DFT results

[LAK + Boltzmann transport with a constant relaxation time] BaAl2Si2 (Cmcm), r2SCAN structure, axes a < c < b (remark: the same calculation in r2SCAN missed its lab check on Hall coefficients for a constant mean free path): ordinary RH at 295 K (H ∥ a, low-field limit, negative if electron-like) = 22.4 ×10⁻¹⁰ m³/C, ordinary RH (B ∥ b, B → 0, 295 K) = -23.6 ×10⁻¹⁰ m³/C, ordinary part of the weak-field Hall coefficient at 295 K for H//c (RH < 0 if electron-like) = 1.74 ×10⁻¹⁰ m³/C, ordinary Hall coefficient R0 in the weak-field limit at 295 K, averaged over directions (negative for electron-like carriers) = 0.163 ×10⁻¹⁰ m³/C
[LAK + Boltzmann transport with a constant relaxation time] B20 cobalt monosilicide, r2SCAN-optimized geometry (remark: the same calculation in r2SCAN missed its lab check on Hall coefficients for a constant mean free path; may not be converged): low-field ordinary Hall constant at 295 K (positive if hole-like) = -117 ×10⁻¹⁰ m³/C
[PBEsol + Boltzmann transport with a constant mean free path] Hf2PdH2 (I4/mmm, no. 139), r2SCAN-optimized geometry (remark: the same calculation in r2SCAN missed its lab check; a component's sign depends on the scattering that is assumed): ordinary RH at 295 K (H ∥ a, low-field limit, negative if electron-like) = -1.17 ×10⁻¹⁰ m³/C, ordinary part of the weak-field Hall coefficient at 295 K for H//c (RH < 0 if electron-like) = -0.403 ×10⁻¹⁰ m³/C, ordinary Hall coefficient R0 in the weak-field limit at 295 K, averaged over directions (negative for electron-like carriers) = -0.912 ×10⁻¹⁰ m³/C
[r2SCAN + Boltzmann transport with a constant mean free path] TaNiGe (Pnma, no. 62), r²SCAN geometry, b < a < c setting (remark: this method missed its lab check; a component's sign depends on the scattering that is assumed): ordinary RH at 295 K (H ∥ a, low-field limit, negative if electron-like) = 3.92 ×10⁻¹⁰ m³/C, ordinary RH (B ∥ b, B → 0, 295 K) = 2.86 ×10⁻¹⁰ m³/C, ordinary part of the weak-field Hall coefficient at 295 K for H//c (RH < 0 if electron-like) = 0.621 ×10⁻¹⁰ m³/C, ordinary Hall coefficient R0 in the weak-field limit at 295 K, averaged over directions (negative for electron-like carriers) = 2.47 ×10⁻¹⁰ m³/C
[r2SCAN + Boltzmann transport with electron-phonon scattering] IrGe (Pnma, no. 62), b is the shortest and c the longest lattice vector (remark: this method missed its lab check on Hall coefficients for a constant mean free path; so anisotropic that a polycrystal's value can lie far from the mean): ordinary RH at 295 K (H ∥ a, low-field limit, negative if electron-like) = 1.30 ×10⁻¹⁰ m³/C, ordinary RH (B ∥ b, B → 0, 295 K) = 2.37 ×10⁻¹⁰ m³/C, ordinary part of the weak-field Hall coefficient at 295 K for H//c (RH < 0 if electron-like) = 1.71 ×10⁻¹⁰ m³/C, ordinary Hall coefficient R0 in the weak-field limit at 295 K, averaged over directions (negative for electron-like carriers) = 1.79 ×10⁻¹⁰ m³/C, phonon-limited Hall mobility at 295 K from direction-averaged transport coefficients = 5.3 cm2/V·s
[HSE06 + Boltzmann transport with a constant mean free path] Pd5As (C2/m, no. 12), r2SCAN-optimized geometry with lattice parameters a < b < c (remark: the same calculation in r2SCAN missed its lab check): ordinary Hall coefficient R0 in the weak-field limit at 295 K, averaged over directions (negative for electron-like carriers) = -0.669 ×10⁻¹⁰ m³/C
[r2SCAN+SOC + Boltzmann transport with a constant mean free path] Sr2Cu6P5 (I4/mmm, no. 139), r2SCAN-optimized geometry (remark: the same calculation in r2SCAN missed its lab check): ordinary RH at 295 K (H ∥ a, low-field limit, negative if electron-like) = 16.1 ×10⁻¹⁰ m³/C, ordinary part of the weak-field Hall coefficient at 295 K for H//c (RH < 0 if electron-like) = 2.53 ×10⁻¹⁰ m³/C, ordinary Hall coefficient R0 in the weak-field limit at 295 K, averaged over directions (negative for electron-like carriers) = 11.6 ×10⁻¹⁰ m³/C
[LAK + Boltzmann transport with a constant relaxation time] LuCu2Si2 (I4/mmm, no. 139), r2SCAN-optimized geometry (remark: the same calculation in r2SCAN missed its lab check on Hall coefficients for a constant mean free path): ordinary RH at 295 K (H ∥ a, low-field limit, negative if electron-like) = 1.36 ×10⁻¹⁰ m³/C, ordinary part of the weak-field Hall coefficient at 295 K for H//c (RH < 0 if electron-like) = 0.215 ×10⁻¹⁰ m³/C, ordinary Hall coefficient R0 in the weak-field limit at 295 K, averaged over directions (negative for electron-like carriers) = 0.979 ×10⁻¹⁰ m³/C
[PBEsol + Boltzmann transport with a constant mean free path] LaAuSn (P63mc, no. 186), r2SCAN-optimized geometry (remark: the same calculation in r2SCAN missed its lab check; its Fermi surface is small, so slight doping could change this greatly): ordinary RH at 295 K (H ∥ a, low-field limit, negative if electron-like) = -31.5 ×10⁻¹⁰ m³/C, ordinary part of the weak-field Hall coefficient at 295 K for H//c (RH < 0 if electron-like) = 134 ×10⁻¹⁰ m³/C, ordinary Hall coefficient R0 in the weak-field limit at 295 K, averaged over directions (negative for electron-like carriers) = 23.6 ×10⁻¹⁰ m³/C
[r2SCAN+SOC + Boltzmann transport with a constant relaxation time] BaPdSi3 (I4mm), r2SCAN structure (remark: the same calculation in r2SCAN missed its lab check on Hall coefficients for a constant mean free path): ordinary RH at 295 K (H ∥ a, low-field limit, negative if electron-like) = 2.12 ×10⁻¹⁰ m³/C, ordinary part of the weak-field Hall coefficient at 295 K for H//c (RH < 0 if electron-like) = 2.89 ×10⁻¹⁰ m³/C, ordinary Hall coefficient R0 in the weak-field limit at 295 K, averaged over directions (negative for electron-like carriers) = 2.37 ×10⁻¹⁰ m³/C
[r2SCAN+SOC + Boltzmann transport with a constant relaxation time] TaNi2Te3 (P21/m), r2SCAN structure, axes b < a < c (remark: the same calculation in r2SCAN missed its lab check on Hall coefficients for a constant mean free path; without dispersion, so weakly bound layers or chains may lie too far apart; the mean Hall coefficient's sign depends on the scattering that is assumed; so anisotropic that a polycrystal's value can lie far from the mean; numerically unsure, as it hardly conducts in one direction): ordinary Hall coefficient R0 in the weak-field limit at 295 K, averaged over directions (negative for electron-like carriers) = -5.10 ×10⁻¹⁰ m³/C
[LAK + Boltzmann transport with a constant relaxation time] Chevrel-phase Mo3Te4, r2SCAN-optimized geometry (remark: the same calculation in r2SCAN missed its lab check on Hall coefficients for a constant mean free path; the mean Hall coefficient's sign depends on the scattering that is assumed): ordinary RH at 295 K (H ∥ a, low-field limit, negative if electron-like) = -22.9 ×10⁻¹⁰ m³/C, ordinary part of the weak-field Hall coefficient at 295 K for H//c (RH < 0 if electron-like) = 29.6 ×10⁻¹⁰ m³/C, ordinary Hall coefficient R0 in the weak-field limit at 295 K, averaged over directions (negative for electron-like carriers) = -5.38 ×10⁻¹⁰ m³/C
[HSE06 + Boltzmann transport with a constant mean free path] La3Al11 (Immm, no. 71), r2SCAN-optimized geometry with lattice parameters a < b < c (remark: the same calculation in r2SCAN missed its lab check; the mean Hall coefficient's sign depends on the scattering that is assumed): ordinary RH at 295 K (H ∥ a, low-field limit, negative if electron-like) = -3.64 ×10⁻¹⁰ m³/C, ordinary RH (B ∥ b, B → 0, 295 K) = -0.207 ×10⁻¹⁰ m³/C, ordinary part of the weak-field Hall coefficient at 295 K for H//c (RH < 0 if electron-like) = 0.431 ×10⁻¹⁰ m³/C, ordinary Hall coefficient R0 in the weak-field limit at 295 K, averaged over directions (negative for electron-like carriers) = -1.14 ×10⁻¹⁰ m³/C
[HSE06 + Boltzmann transport with a constant mean free path] ThSi2-type barium digermanide, r2SCAN-optimized geometry (remark: the same calculation in r2SCAN missed its lab check): ordinary RH at 295 K (H ∥ a, low-field limit, negative if electron-like) = 2.50 ×10⁻¹⁰ m³/C, ordinary part of the weak-field Hall coefficient at 295 K for H//c (RH < 0 if electron-like) = 7.67 ×10⁻¹⁰ m³/C, ordinary Hall coefficient R0 in the weak-field limit at 295 K, averaged over directions (negative for electron-like carriers) = 4.22 ×10⁻¹⁰ m³/C
[r2SCAN + Boltzmann transport with a constant relaxation time] Nb7P4 (C2/m, no. 12), r2SCAN-relaxed structure, b < c < a (remark: this method missed its lab check on Hall coefficients for a constant mean free path): ordinary Hall coefficient R0 in the weak-field limit at 295 K, averaged over directions (negative for electron-like carriers) = -4.68 ×10⁻¹⁰ m³/C
[PBEsol + Boltzmann transport with a constant mean free path] PdBi (P63/mmc, no. 194), r2SCAN-optimized geometry (remark: the same calculation in r2SCAN missed its lab check): ordinary RH at 295 K (H ∥ a, low-field limit, negative if electron-like) = -0.918 ×10⁻¹⁰ m³/C, ordinary part of the weak-field Hall coefficient at 295 K for H//c (RH < 0 if electron-like) = -1.76 ×10⁻¹⁰ m³/C, ordinary Hall coefficient R0 in the weak-field limit at 295 K, averaged over directions (negative for electron-like carriers) = -1.20 ×10⁻¹⁰ m³/C
[r2SCAN + Boltzmann transport with a constant relaxation time] CaNiGe (P4/nmm, no. 129), r2SCAN-optimized geometry (remark: this method missed its lab check on Hall coefficients for a constant mean free path; so anisotropic that a polycrystal's value can lie far from the mean): ordinary RH at 295 K (H ∥ a, low-field limit, negative if electron-like) = 2.11 ×10⁻¹⁰ m³/C, ordinary part of the weak-field Hall coefficient at 295 K for H//c (RH < 0 if electron-like) = 2.00 ×10⁻¹⁰ m³/C, ordinary Hall coefficient R0 in the weak-field limit at 295 K, averaged over directions (negative for electron-like carriers) = 2.07 ×10⁻¹⁰ m³/C
[HSE06 + Boltzmann transport with a constant mean free path] HfIr3 (Pm-3m, no. 221), r2SCAN-optimized geometry (remark: the same calculation in r2SCAN missed its lab check): low-field ordinary Hall constant at 295 K (positive if hole-like) = 2.31 ×10⁻¹⁰ m³/C
[HSE06 + Boltzmann transport with a constant relaxation time] YAlSi (Cmcm, no. 63), at the r2SCAN equilibrium geometry, lattice constants ordered a < c < b (remark: the same calculation in r2SCAN missed its lab check on Hall coefficients for a constant mean free path; the mean Hall coefficient's sign depends on the scattering that is assumed; so anisotropic that a polycrystal's value can lie far from the mean): ordinary RH at 295 K (H ∥ a, low-field limit, negative if electron-like) = -2.41 ×10⁻¹⁰ m³/C, ordinary RH (B ∥ b, B → 0, 295 K) = -3.39 ×10⁻¹⁰ m³/C, ordinary part of the weak-field Hall coefficient at 295 K for H//c (RH < 0 if electron-like) = 4.34 ×10⁻¹⁰ m³/C, ordinary Hall coefficient R0 in the weak-field limit at 295 K, averaged over directions (negative for electron-like carriers) = -0.486 ×10⁻¹⁰ m³/C
[LAK + Boltzmann transport with a constant mean free path] rock-salt lanthanum monosulfide (Fm-3m, no. 225), r2SCAN-optimized geometry (remark: the same calculation in r2SCAN missed its lab check; without dispersion, so weakly bound layers or chains may lie too far apart): low-field ordinary Hall constant at 295 K (positive if hole-like) = -2.68 ×10⁻¹⁰ m³/C
[PBEsol + Boltzmann transport with electron-phonon scattering] Heusler LuCu2In (Fm-3m) (remark: the same calculation in r2SCAN missed its lab check on Hall coefficients for a constant mean free path; may not be converged; the functionals disagree on the Hall coefficient's sign): low-field ordinary Hall constant at 295 K (positive if hole-like) = 0.228 ×10⁻¹⁰ m³/C, 295 K carrier Hall mobility (phonon scattering only) = 1.6 cm2/V·s
[r2SCAN+SOC + Boltzmann transport with a constant mean free path] La2Ir7 (R-3m, no. 166), r2SCAN-optimized geometry (remark: the same calculation in r2SCAN missed its lab check): ordinary RH at 295 K (H ∥ a, low-field limit, negative if electron-like) = 0.568 ×10⁻¹⁰ m³/C, ordinary part of the weak-field Hall coefficient at 295 K for H//c (RH < 0 if electron-like) = -0.499 ×10⁻¹⁰ m³/C, ordinary Hall coefficient R0 in the weak-field limit at 295 K, averaged over directions (negative for electron-like carriers) = 0.212 ×10⁻¹⁰ m³/C
[HSE06 + Boltzmann transport with a constant mean free path] AgMo6Te6 (C2/m, no. 12), r2SCAN-relaxed structure, b < c < a (remark: the same calculation in r2SCAN missed its lab check; without dispersion, so weakly bound layers or chains may lie too far apart; the mean Hall coefficient's sign depends on the scattering that is assumed; so anisotropic that a polycrystal's value can lie far from the mean): ordinary Hall coefficient R0 in the weak-field limit at 295 K, averaged over directions (negative for electron-like carriers) = 12.2 ×10⁻¹⁰ m³/C
[r2SCAN+SOC + Boltzmann transport with a constant relaxation time] ZrAu4 (Pnma, no. 62), r²SCAN geometry, b < a < c setting (remark: the same calculation in r2SCAN missed its lab check on Hall coefficients for a constant mean free path): ordinary RH at 295 K (H ∥ a, low-field limit, negative if electron-like) = -6.55 ×10⁻¹⁰ m³/C, ordinary RH (B ∥ b, B → 0, 295 K) = -10.6 ×10⁻¹⁰ m³/C, ordinary part of the weak-field Hall coefficient at 295 K for H//c (RH < 0 if electron-like) = -4.50 ×10⁻¹⁰ m³/C, ordinary Hall coefficient R0 in the weak-field limit at 295 K, averaged over directions (negative for electron-like carriers) = -7.21 ×10⁻¹⁰ m³/C
[r2SCAN + Boltzmann transport with a constant relaxation time] CaAuBi (P63mc, no. 186), r2SCAN-optimized geometry (remark: this method missed its lab check on Hall coefficients for a constant mean free path; without dispersion, so weakly bound layers or chains may lie too far apart; its Fermi surface is small, so slight doping could change this greatly; the mean Hall coefficient's sign depends on the scattering that is assumed; so anisotropic that a polycrystal's value can lie far from the mean): ordinary RH at 295 K (H ∥ a, low-field limit, negative if electron-like) = 17.1 ×10⁻¹⁰ m³/C, ordinary part of the weak-field Hall coefficient at 295 K for H//c (RH < 0 if electron-like) = -149 ×10⁻¹⁰ m³/C, ordinary Hall coefficient R0 in the weak-field limit at 295 K, averaged over directions (negative for electron-like carriers) = -38.4 ×10⁻¹⁰ m³/C
[HSE06 + Boltzmann transport with a constant relaxation time] Nb5Ge3 (P63/mcm), r2SCAN structure (remark: the same calculation in r2SCAN missed its lab check on Hall coefficients for a constant mean free path; the mean Hall coefficient's sign depends on the scattering that is assumed): ordinary RH at 295 K (H ∥ a, low-field limit, negative if electron-like) = -4.70 ×10⁻¹⁰ m³/C, ordinary part of the weak-field Hall coefficient at 295 K for H//c (RH < 0 if electron-like) = -14.1 ×10⁻¹⁰ m³/C, ordinary Hall coefficient R0 in the weak-field limit at 295 K, averaged over directions (negative for electron-like carriers) = -7.83 ×10⁻¹⁰ m³/C
[PBEsol + Boltzmann transport with a constant mean free path] CaIn2 (P63/mmc, no. 194), r2SCAN-optimized geometry (remark: the same calculation in r2SCAN missed its lab check; the mean Hall coefficient's sign depends on the scattering that is assumed; so anisotropic that a polycrystal's value can lie far from the mean): ordinary RH at 295 K (H ∥ a, low-field limit, negative if electron-like) = -7.45 ×10⁻¹⁰ m³/C, ordinary part of the weak-field Hall coefficient at 295 K for H//c (RH < 0 if electron-like) = -14.6 ×10⁻¹⁰ m³/C, ordinary Hall coefficient R0 in the weak-field limit at 295 K, averaged over directions (negative for electron-like carriers) = -9.85 ×10⁻¹⁰ m³/C
[LAK + Boltzmann transport with a constant mean free path] La3Pt4Zn4 (Immm, no. 71), r2SCAN-optimized geometry with lattice parameters a < b < c (remark: the same calculation in r2SCAN missed its lab check; the mean Hall coefficient's sign depends on the scattering that is assumed; so anisotropic that a polycrystal's value can lie far from the mean): ordinary RH at 295 K (H ∥ a, low-field limit, negative if electron-like) = 2.77 ×10⁻¹⁰ m³/C, ordinary RH (B ∥ b, B → 0, 295 K) = -1.93 ×10⁻¹⁰ m³/C, ordinary part of the weak-field Hall coefficient at 295 K for H//c (RH < 0 if electron-like) = -1.88 ×10⁻¹⁰ m³/C, ordinary Hall coefficient R0 in the weak-field limit at 295 K, averaged over directions (negative for electron-like carriers) = -0.348 ×10⁻¹⁰ m³/C
[LAK + Boltzmann transport with a constant mean free path] ScAu (Pm-3m), r2SCAN structure (remark: the same calculation in r2SCAN missed its lab check; the lattice has imaginary phonons at 295 K in one or more functionals): low-field ordinary Hall constant at 295 K (positive if hole-like) = 0.574 ×10⁻¹⁰ m³/C
[r2SCAN + Boltzmann transport with a constant relaxation time] W2OsB2 (Pnnm), r2SCAN structure, axes c < a < b (remark: this method missed its lab check on Hall coefficients for a constant mean free path; the mean Hall coefficient's sign depends on the scattering that is assumed): ordinary RH at 295 K (H ∥ a, low-field limit, negative if electron-like) = -0.708 ×10⁻¹⁰ m³/C, ordinary RH (B ∥ b, B → 0, 295 K) = -0.752 ×10⁻¹⁰ m³/C, ordinary part of the weak-field Hall coefficient at 295 K for H//c (RH < 0 if electron-like) = -0.563 ×10⁻¹⁰ m³/C, ordinary Hall coefficient R0 in the weak-field limit at 295 K, averaged over directions (negative for electron-like carriers) = -0.674 ×10⁻¹⁰ m³/C
[r2SCAN+SOC + Boltzmann transport with a constant mean free path] WNi4 (I4/m, no. 87), r2SCAN-optimized geometry (remark: the same calculation in r2SCAN missed its lab check): ordinary RH at 295 K (H ∥ a, low-field limit, negative if electron-like) = 0.741 ×10⁻¹⁰ m³/C, ordinary part of the weak-field Hall coefficient at 295 K for H//c (RH < 0 if electron-like) = 2.40 ×10⁻¹⁰ m³/C, ordinary Hall coefficient R0 in the weak-field limit at 295 K, averaged over directions (negative for electron-like carriers) = 1.30 ×10⁻¹⁰ m³/C
[PBEsol + Boltzmann transport with a constant mean free path] L12 ZrPt3 (Pm-3m, no. 221), r2SCAN-optimized geometry (remark: the same calculation in r2SCAN missed its lab check; the mean Hall coefficient's sign depends on the scattering that is assumed): low-field ordinary Hall constant at 295 K (positive if hole-like) = -31.7 ×10⁻¹⁰ m³/C